Simulation summary

## Ni2CuAl3 (P2_1/m), neutral copper on the nickel site (site 1 of 2), 24 atoms per supercell, pure elements as reference
DFT-r2SCAN results
E_f: 0.9 eV

## HfWTi3C5 (R3m), neutral titanium vacancy defect (site 3 of 3), 40 atoms per supercell, pure elements as reference
TM results
remark: doubtful: it includes the strain energy of another functional's geometry
E_f: 9.3 eV

## TaWMoSi6 (I4mm), neutral tantalum on the tungsten site, 36 atoms per supercell, pure elements as reference
optB88-vdW results
remark: doubtful: it includes the strain energy of another functional's geometry
E_f: -0.1 eV

## BaGaAlS4 (P4/nbm), neutral gallium on the aluminum site, 28 atoms per supercell, pure elements as reference
MACE-MPA-0 (machine-learned potential) results
E_f: 1.0 eV

## Ti2WIn (P4/mmm), neutral tungsten on the titanium site, 32 atoms per supercell, pure elements as reference
DFT-PBEsol results
E_f: 0.9 eV

## YPt2Cu2 (I4/mmm), neutral interstitial copper, 25 atoms per supercell, pure elements as reference
DFT-PBEsol results
E_f: 0.5 eV

## TlGe3SbTe5 (Cm), neutral interstitial thallium, 30 atoms per supercell, pure elements as reference
DFT-PBEsol results
E_f: 1.2 eV

## Nb5BGe3 (P63/mcm), neutral Ge vacancy, 36-atom cell, from the pure elements
AM05 results
remark: doubtful: it includes the strain energy of another functional's geometry
E_f: 3.5 eV

## In3PAs2 (P2_1), neutral indium vacancy defect (site 2 of 3), 24 atoms per supercell, pure elements as reference
DFT-HSE06 results
remark: doubtful: it includes the strain energy of another functional's geometry
E_f: 4.8 eV

## SnB2TiO6 (R-3), neutral boron vacancy defect, 40 atoms per supercell, pure elements as reference
DFT-PBEsol results
E_f: 5.4 eV

## MgRh2Al (Fm-3m), neutral interstitial oxygen, 32 atoms per supercell, pure elements as reference
DFT-HSE06 results
remark: doubtful: it includes the strain energy of another functional's geometry
E_f: 0.3 eV

## Y4CNO2 (I4/mmm), neutral nitrogen vacancy defect, 32 atoms per supercell, pure elements as reference
DFT (LDA) results
remark: doubtful: it includes the strain energy of another functional's geometry
E_f: 4.7 eV

## Cr8Rh (I4/mmm), neutral chromium vacancy defect (14-fold site), 27-atom host supercell, Rh-rich regime
MACE-MPA-0 (machine-learned potential) results
E_f: 2.8 eV

## Sr5Ge2Sb (Fmmm), neutral Sr vacancy (9-fold site), 32-atom cell, from the pure elements
SCAN+rVV10 results
remark: doubtful: it includes the strain energy of another functional's geometry
E_f: 1.8 eV

## Ca5Ag (C2/m), neutral Ag interstitial, 36-atom cell, Ag-rich
DFT-r2SCAN results
E_f: -0.3 eV

## Hg2Zn2STe3 (Cm), neutral Zn-on-Hg antisite (next to 2 S and 2 Te), 32-atom cell, from the pure elements
MACE-MPA-0 (machine-learned potential) results
E_f: -0.7 eV

## Mg9InSn2 (P4/mmm), neutral indium on the tin site, 24 atoms per supercell, pure elements as reference
AM05 results
remark: doubtful: it includes the strain energy of another functional's geometry
E_f: 0.3 eV

## ordered AlP0.6Sb0.4 (Imm2), neutral phosphorus vacancy defect (site 1 of 2), 50 atoms per supercell, pure elements as reference
DFT-HSE06 results
remark: doubtful: it includes the strain energy of another functional's geometry
E_f: 4.2 eV

## cotunnite-type manganese(II) fluoride (Pnma), neutral interstitial lithium, 24-atom host supercell, Mn-rich regime
DFT-r2SCAN results
remark: not the ground state
E_f: 1.6 eV

## YPtSi (Pnma), neutral interstitial yttrium, 24 atoms per supercell, pure elements as reference
PET-OMat-S (machine-learned potential) results
E_f: 4.9 eV

## PtPd2Ni5 (Pmm2), neutral Pt vacancy, 32-atom cell, from the pure elements
DFT-r2SCAN results
E_f: 1.8 eV

## 6H hexagonal perovskite Ba3SrTa2O9, neutral tantalum vacancy defect, 30 atoms per supercell, pure elements as reference
optB88-vdW results
remark: doubtful: it includes the strain energy of another functional's geometry
E_f: 17.2 eV

## YScCu (I4mm), neutral yttrium on the copper site, 27 atoms per supercell, pure elements as reference
DFT-PBEsol results
E_f: 1.5 eV

## rhombohedral UCaO4, neutral interstitial fluorine, 24 atoms per supercell, pure elements as reference
SevenNet-l3i5 (machine-learned potential) results
E_f: -0.4 eV

## K2TiS3 (C2/c), neutral sulfur vacancy defect (3-fold site), 24 atoms per supercell, pure elements as reference
PET-OMat-S+D3(BJ) (machine-learned potential) results
E_f: 3.0 eV

## ZnIn2GeO6 (C2/m), neutral zinc vacancy defect, 40 atoms per supercell, pure elements as reference
DFT-r2SCAN results
E_f: 5.7 eV

## Al6N3P2As (Pm), neutral N-on-P antisite (site 1 of 2), 24-atom cell, from the pure elements
DFT (LDA) results
remark: doubtful: it includes the strain energy of another functional's geometry
E_f: -1.0 eV

## TiTa2VSi8 (C2), neutral tantalum vacancy defect, 36 atoms per supercell, pure elements as reference
DFT-r2SCAN results
E_f: 1.1 eV

## Au12Cu3Zn (P4/mmm), neutral Cu vacancy (site 2 of 2), 32-atom cell, from the pure elements
PET-OMAD-S (machine-learned potential) results
E_f: 0.4 eV

## Cd4OF6 (P4_2/nmc), neutral interstitial cadmium, 44 atoms per supercell, pure elements as reference
DFT-PBEsol results
E_f: 1.7 eV

## TaW3S7Se (Pm), neutral interstitial copper, 24 atoms per supercell, pure elements as reference
BEEF-vdW results
remark: doubtful: it includes the strain energy of another functional's geometry
E_f: 0.3 eV

## Ca2RhNiGe2 (P-4m2), neutral nickel vacancy defect, 24 atoms per supercell, pure elements as reference
DFT-HSE06 results
remark: doubtful: it includes the strain energy of another functional's geometry
E_f: 0.7 eV